Simulation summary

When the (0001) surface of hcp Ru (space group P63/mmc) (10.6 Å film) is calculated with GGA-PBE, the N(E) within ~0.2 eV of E_F is 1.137 states/eV per atom. We ran DFT-LDA on the neutral point defect V_As (site 3 of 6) in AlGa₅As₆ (space group P3m1, trigonal) (48-atom supercell, elemental reference states) (remark: doubtful: it includes the strain energy of another functional's geometry) and found that its energy of formation is 3.24 eV. We ran HSE on O substituting for C in C (space group Fd-3m) (1 in 32) and found that its theoretical widest band gap in the vicinity of the Fermi level is 1.992 eV and its theoretical HOMO-LUMO gap is 1.761 eV. Experimentally, undoped C (diamond, Fd-3m) has a band gap of 5.47 eV (300 K). We ran r²SCAN on the (010) surface of Zr3Ti2VC6 (space group C2/m) (14.3 Å film) and found that its N(E) within ~0.2 eV of E_F is 0.282 states/eV per atom. We ran WC on TaN (space group P-3m1) and found that its N(E) within ~0.4 eV of E_F is 0.256 states/eV per atom. When the (110) surface plane of NiPtRu₂ (space group P4mm, tetragonal) (3.8 Å thin film) is calculated with r²SCAN (remark: doubtful: it includes the strain energy of another functional's geometry), the γ_surf is 2.59 J/m². We ran DFT-LDA on the (112̄0) surface plane of SnP (space group P3̄m1, trigonal) (8.3 Å thin film) (remark: doubtful: it includes the strain energy of another functional's geometry) and found that its γ_surf is 0.63 J/m². When Ge substituting for C in HfZrC2 (space group R-3m) (1 in 32) is calculated with PET-OMat-S (machine-learned potential), the substitution energy is 2.87 eV.